Computed values

| formula | space group | case | functional | result |
|---|---|---|---|---|
| NbMoN2 | P-6m2 | fixed HfMoN2 cell | r²SCAN | density of states within about 0.2 eV of the Fermi level 0.491 states/eV per atom; mean Fermi velocity 3.751 10⁵ m/s |
| Cu3In5 | Pm | (001) in-plane biaxial strain of -0.5% | PBE | density of states within about 0.2 eV of the Fermi level 0.344 states/eV per atom |
| NiCu2Zn | P4/mmm | external pressure of 3 GPa | PBE | density of states within about 0.2 eV of the Fermi level 0.274 states/eV per atom; mean Fermi velocity 6.416 10⁵ m/s |
| GeReSe4 | P3m1 | external pressure of 1.5 GPa | rev-vdW-DF2 | density of states within about 0.2 eV of the Fermi level 0.630 states/eV per atom; spin polarisation near the Fermi level 53.71 %; largest spin moment on one atom 0.660 μB |